Calculated properties

LiSbF6 (R-3), Li vacancy, in the growth that favours it most
functional: r2SCAN with HSE06 band edges
remark: further charges may be stable
E_form (EF at midgap): 0.12 eV

LaAgOTe (P4/nmm), Ag vacancy, in the growth that favours it most
functional: r2SCAN with HSE06 band edges
E_form (EF at midgap): -0.57 eV